Calculated properties

According to PBEsol ΔSCF on r2SCAN+rVV10 geometries, a surface O atom (bonded to 2 Si; 3.8 Å below the adsorbate-free surface's top heavy atom) beside reacted XeF2 (split into Xe (with no bond to the surface), CH3F (with CH3 from the slab, with no bond to the surface) and F (on Si)) on amorphous SiO2 with 4.1 Si-CH3 per nm² (coverage 0.69 per nm²) (remark: its lab check passed, but had no case like this; one small patch, and a learned potential made the glass; other products may be lower) has a core-level O 1s binding energy (from the vacuum level of the adsorbate-free surface, calibrated to one measured line) of 537.26 eV and a core-level O 1s binding-energy shift (relative to the substrate's own line) of -0.05 eV.